DFT results

Within GGA-PBEsol, LiMgPt₂Sb₂ (space group P4̄m2, no. 115) is found to have a calculated band gap of 0.00 eV.

Within r2SCAN+rVV10, Hg5Re2O10 (space group P21/c) is found to have a density-of-states mass of the electrons of 0.45 mₑ, an electron mass in the lightest direction of 0.25 mₑ, an electron mass in the heaviest direction of 1.01 mₑ, an electrons' distance to the next band at their edge of 1.38 eV, a density-of-states mass of the holes of 2.78 mₑ and a hole mass in the lightest direction of 2.62 mₑ.

Within an independent-particle absorption spectrum (r2SCAN, shifted to HSE06's gap), As₅CuHgSi₃ (space group P1, no. 1) (gap: HSE06, wavelength: 589, thickness: 500) is found to have a calculated height of the onset of absorption above the band gap of 0.22 eV, a spread of the onset of absorption between polarisations of 0.31 eV, an absorption coefficient at 589 nm of 29.59 per μm, a limiting solar efficiency of a film 500 nm thick of 27.7 %, a refractive index at 589 nm of 4.80 and a birefringence at 589 nm of 0.547.

Within HSE, AuClI₂ (space group P4̄2₁m, no. 113) is found to have a calculated band gap of 1.39 eV.

F₈Ge₃ (space group P1̄, no. 2) (no spin) was studied in r²SCAN, where its volume equals 14.0 Å³ per atom.

Within r²SCAN, B₆CaCr₂ (space group Immm, no. 71) is found to have a plasmonic quality −ε1/ε2 at 633 nm of 0.03, a reflectance at 633 nm of 50 % and a ratio of the second-greatest to the greatest of the three principal plasma energies of 0.86.

Bi₄O₁₃Re₂ (space group P2₁, no. 4) was studied in r2SCAN+rVV10, where its static dielectric constant equals 26.1.

tetragonal double perovskite GaO₆SbSr₂ was studied in HSE, where its calculated least direct gap equals 3.31 eV, its density equals 6.32 g/cm³ and its energy above competing phases equals 13 meV/atom. Experiment gives GaO6SbSr2 (I4/m) a density of 6.22 g/cm³ (tetragonal).

Hf₃NZr₃ (space group R3, no. 146) was studied in PBEsol, quasi-harmonic to first order, where its mean linear thermal expansion at 300 K by PBEsol equals 6.5 10⁻⁶/K, its mean linear thermal expansion from 300 to 1000 K by PBEsol equals 7.1 10⁻⁶/K and its mean Grüneisen parameter at 300 K by PBEsol equals 1.20.

Within HSE, NaGaSi2N4 (space group I-4) is found to have a calculated band gap of 4.15 eV.

Within r²SCAN, AuBaGaH₄ (space group P6₃mc, no. 186) is found to have a formation energy of -0.29 eV per atom.

AsHO₂ (space group P2₁, no. 4) was studied in r2SCAN+D4, where its calculated least direct gap equals 4.24 eV.

P₂Zn (space group P4₃2₁2, no. 96) was studied in r²SCAN, where its magnetic moment equals 0.00 μB per atom.

Within r2SCAN, from the optical spectrum, InLiMg (space group Pnma, no. 62) is found to have a plasma energy of the free electrons of 4.12 eV.

Within r²SCAN, CLi₃ (space group R3̄m, no. 166) is found to have a formation energy of 0.09 eV per atom.

Cl₂Ge (space group Pnma, no. 62) was studied in r²SCAN, where its formation energy equals -0.87 eV per atom.

Within r²SCAN, BHNi₂ (space group I4/mcm, no. 140) is found to have a magnetic moment of 0.00 μB per atom.

Within r2SCAN, from the optical spectrum, Bi2SnTe2 (space group R-3m) is found to have a plasma energy of the free electrons of 3.95 eV.

Within r²SCAN, Ag₂Br₄Pb (space group P4/mmm, no. 123) is found to have a magnetic moment of 0.00 μB per atom.

Within linear response in PBEsol, Be₂CuRh (space group Fm3̄m, no. 225) is found to have an electron-phonon coupling λ of 0.31.

pharmacolite (CaHAsO₄·2H₂O) was studied in r2SCAN+rVV10, at 0 K, by one route, where its spontaneous polarisation equals 26.7 μC/cm².

MgN₂Zn₂ (space group P3̄m1, no. 164) (temperature: 300, grain: 50) was studied in Boltzmann equation in PET-MAD (on a structure that the potential relaxed and DFT didn't), where its free path beyond which half of the heat is carried at 300 K by the Boltzmann equation in a learned potential equals 12.8 nm and its mean lattice thermal conductivity in grains of 50 nm at 300 K by the Boltzmann equation in a learned potential equals 4.5 W/(m K).

Within PBEsol with the coupling to phonons, Ti4RhC3 (space group R-3m) is found to have a Sommerfeld coefficient γ of 5.16 mJ/(mol K²).

BaBi₄Pb₃ (space group P4/mmm, no. 123) was studied in r2SCAN+rVV10, where its share of sunlight that a flat surface absorbs equals 27 % and its plasmonic quality −ε1/ε2 at 800 nm equals 0.64.